Computed values

Crystal & Symmetry & Theory & Algebraically smallest principal piezoelectric strain constant under a polar-axis field [pC/N] & Largest shear piezoelectric strain constant [pC/N] & Highest piezoelectric coupling k² for thickness-shear vibration [%] \\
\hline
Ba₂MoO₅ & P4mm, #99 & r²SCAN & 4.7 & 55.6 & 21.4 \\